Computed values

crystal, system, method, H-H distance in the transition state (breaking bond) [Å], magnitude of the transition state's imaginary frequency (rigid slab) [cm-1], net Bader charge on the adsorbate in the transition state [e], zero-point correction to the forward barrier [eV]
reaction H2* → 2 H* on Al/Ir-terminated IrAl(110) precovered with 3.9 Al per nm², 1.02 nm² cell, rev-vdW-DF2, 1.14, 1209, -0.53, -0.01